DFT results

1. Rb2AgVBr6 [C2/m, monoclinic]: r²SCAN+U+rVV10 average volume per atom 30.8 Å3/atom